First-principles data

Li$_2$RbTlTeSe (space group Pm, #6) was studied in PBEsol, where its reciprocal of the direction-averaged inverse hole effective mass equals 0.564 m0.